crystal; functional; remark; result
melt-quenched amorphous 78.8HfO2-13.9Ta2O5-7.3La2O3 (mol%); r2SCAN+rVV10; a learned potential made the glass; "density 8.549 g/cm³; Young's modulus 135.606 GPa; mean coordination of the cations 6.415; mean bond length 2.137 Å; formation energy -3.578 eV/atom"
a-IZO (Zn:In = 62:38); r2SCAN+rVV10; a learned potential made the glass; "density 6.134 g/cm³; Young's modulus 97.200 GPa; mean coordination of the cations 4.624; mean bond length 2.059 Å; formation energy -1.627 eV/atom"
a-Ti₁₇.₂Hf₁₁.₃Al₅.₈O₆₅.₇; r2SCAN+rVV10; a learned potential made the glass; density 5.91 g/cm³
a-Zn₂₁.₈Ge₁₂.₂In₈O₅₈.₁; r2SCAN+rVV10; a learned potential made the glass; "density 5.477 g/cm³; Young's modulus 91.530 GPa; mean coordination of the cations 4.616; mean bond length 1.979 Å; formation energy -1.686 eV/atom"
amorphous Si77La23 oxide; r2SCAN+rVV10; a learned potential made the glass; density 3.33 g/cm³
iron-cobalt-phosphorus amorphous alloy (83 at.% Fe, 5 at.% Co and 12 at.% P); DFT (r2SCAN); a learned potential made the glass; density 7.36 g/cm³
amorphous Si59B23Al13Zr5 oxynitride with 58% N; r2SCAN+rVV10; a learned potential made the glass; "density 2.816 g/cm³; Young's modulus 153.219 GPa; mean coordination of the cations 3.887; mean bond length 1.707 Å; formation energy -1.788 eV/atom"
a-Si₂₉.₆La₅.₁Al₁.₈O₅₁.₄N₁₂.₁; r2SCAN+rVV10; a learned potential made the glass; density 3.22 g/cm³
a-Ti₂₀.₇W₇.₄Si₂.₈O₆₉.₁; r2SCAN+rVV10; a learned potential made the glass; density 4.40 g/cm³
amorphous Hf77Al12Ti11 oxide; r2SCAN+rVV10; a learned potential made the glass; density 8.30 g/cm³
amorphous Ti29W27Nb24La20 oxide; r2SCAN+rVV10; a learned potential made the glass; "density 5.330 g/cm³; Young's modulus 71.813 GPa; mean coordination of the cations 5.816; mean bond length 2.071 Å; formation energy -2.972 eV/atom"
amorphous antimony-tellurium-selenium (13 at.% Sb, 49 at.% Te and 38 at.% Se); r2SCAN+rVV10; a learned potential made the glass; "density 5.420 g/cm³; Young's modulus 18.153 GPa; mean coordination 2.327; mean bond length 2.700 Å; formation energy 0.021 eV/atom"